First-principles data

According to HSE06, a defect pair of Zn at a substitutional site and Sb at a substitutional site in c-silicon (charge 0, spin 1/2, about Cs symmetry, nucleus: Sb with 3 Si at 2.54 Å and 1 Zn at 2.57 Å, part of the defect, 3.91 Å from the atom with the most spin) (remark: probably depends on the cell's size; the isotropic part lacks core polarization) has an isotropic part of the ¹²¹Sb hyperfine tensor of -58.0 MHz and an axial component (A∥ − A_iso)/2 of the antimony-121 hyperfine tensor of 4.63 MHz.
At the PBEsol on HSE06 geometries level, a Sb-on-Si substitution in beta-silicon nitride (charge 0, spin 1/2, about Cs symmetry, nucleus: Sb with 4 N at 1.99 to 2.03 Å, part of the defect and with the most spin) (remark: this charge is never the stable one; the isotropic part lacks core polarization; in a test radical the isotropic part was over 25% off the all-electron value) shows an isotropic part of the ¹²¹Sb hyperfine tensor of 9802 MHz and an axial component (A∥ − A_iso)/2 of the antimony-121 hyperfine tensor of 91.9 MHz.